Simulation summary

With r2SCAN, we obtain for a substitutional Fe dopant (Fe(Ni)) in face-centered cubic nickel (1/27 substitution) (remark: doubtful: it includes the strain energy of another functional's geometry) a substitution energy of -0.48 eV. With PET-MAD-S 1.6+D3(BJ) (machine-learned potential), we obtain for Al substituting for Sn (Al(Sn)) in strontium hafnium tin oxide Sr2HfSnO6 in I4/m (1/4 substitution) a substitution energy of -1.84 eV. Calculations on Zn substituting for Pd (4-fold site) in Pd2Si in P31m (1 in 18) with PBEsol (remark: doubtful) yield a substitution energy of 1.34 eV. With MACE-MPA-0 (machine-learned potential), we obtain for B substituting for N (B(N)) (next to 1 Hf, 1 Ti and 4 Zr) in hafnium zirconium titanium nitride HfZr2Ti2N5 in Cm (1/15 substitution) a substitution energy of 1.78 eV. Calculations on Ga substituting for Ge (Ga(Ge)) in argutite (germanium(IV) oxide) (1/8 substitution) with PBEsol yield a substitution energy of 1.29 eV. Calculations on O substituting for N (O(N)) (next to 3 Sb) in SbBN2 in P-3m1 (1/16 substitution) with rev-vdW-DF2 yield a substitution energy of -3.00 eV. Calculations on Bi substituting for Sn (4-fold site) in Sn5C3 in P-43m (1 in 20) with MACE-MPA-0 (machine-learned potential) yield a substitution energy of 0.78 eV. With PBE, we obtain for In substituting for Zr (In(Zr)) (site 1 of 2) in Zr3GeO8 in Cmmm (1/12 substitution) (remark: doubtful: it includes the strain energy of another functional's geometry) a substitution energy of 6.87 eV. With WC, we obtain for Cu substituting for Zn (Cu(Zn)) in B1 zinc monoxide (1/16 substitution) (remark: doubtful: it includes the strain energy of another functional's geometry) a substitution energy of 2.32 eV. Calculations on Ta substituting for Nb (Ta(Nb)) (next to 2 C and 4 N) in Nb2WCN2 in Amm2 (1/10 substitution) with SevenNet-l3i5 (machine-learned potential) yield a substitution energy of -0.19 eV. With SevenNet-0 (machine-learned potential), we obtain for Cl substituting for Se (Cl(Se)) in Zr2As3Se in P4mm (1/4 substitution) a substitution energy of 0.04 eV. With SevenNet-l3i5 (machine-learned potential), we obtain for Sn substituting for Al (Sn(Al)) (site 2 of 5) in gallium aluminum nitride GaAl5N6 in Cm (1/10 substitution) a substitution energy of 4.61 eV. With PBE, we obtain for Sb substituting for S (Sb(S)) (next to 3 Cr and 1 Cu) in copper aluminum chromium sulfide CuAlCr4S8 in I-4m2 (1/16 substitution) a substitution energy of 2.57 eV. Calculations on Zr substituting for Ca (Zr(Ca)) in calcium beryllium germanide CaBe2Ge2 in P4/nmm (1/8 substitution) with MACE-MPA-0 (machine-learned potential) yield a substitution energy of 0.68 eV. Calculations on Te substituting for As (Te(As)) (site 6 of 7) in gallium aluminum arsenide Ga4Al3As7 in P1 (1/14 substitution) with PET-OMat-S (machine-learned potential) yield a substitution energy of 0.50 eV. With PBE+D3(BJ), we obtain for Te substituting for As (Te(As)) in RbSr3AsSe2 in P4/mmm (1/4 substitution) a substitution energy of -1.59 eV. With r2SCAN, we obtain for Pt substituting for Pd (Pt(Pd)) in strontium palladium germanide SrPd2Ge2 in I4/mmm (1/10 substitution) a substitution energy of -0.26 eV. With r2SCAN, we obtain for La substituting for Hf (La(Hf)) in hafnium tin sulfide HfSnS4 in P2/m (+1.5% biaxial strain in the (100) plane ({0001} of the parent hexagonal lattice), 1 in 4 substituted) (remark: doubtful: it includes the strain energy of another functional's geometry) a substitution energy of 1.16 eV. With MACE-MPA-0 (machine-learned potential), we obtain for O substituting for C in Ti2C in C2/m (1 in 12) a substitution energy of -3.07 eV. With PBEsol, we obtain for Cd substituting for Ga in In2GaAlN4 in I-4 (1 in 4) (remark: doubtful: it includes the strain energy of another functional's geometry) a substitution energy of 3.64 eV. With revPBE, we obtain for Mg substituting for Ga (Mg(Ga)) (site 1 of 3) in indium gallium oxide InGa3O6 in R3 (1/12 substitution) (remark: doubtful: it includes the strain energy of another functional's geometry) a substitution energy of 0.07 eV. Calculations on Ag substituting for Au (Ag(Au)) in Ca-Au-Cd compound CaAu2Cd in Fm-3m (1/16 substitution) with PET-OMat-S (machine-learned potential) yield a substitution energy of 0.59 eV. Calculations on Sn substituting for Al (Sn(Al)) (next to 6 Al, 2 Cu, 2 Mo and 2 Ta) in Ta-Mo-Cu-Al compound TaMoCuAl5 in P4/mmm (1/20 substitution) with PET-OMAD-S (machine-learned potential) yield a substitution energy of 0.58 eV. With PBE, we obtain for Hg substituting for Al (Hg(Al)) (6-fold site) in indium gallium aluminum oxide InGaAl2O6 in Cm (1/6 substitution) a substitution energy of 7.84 eV.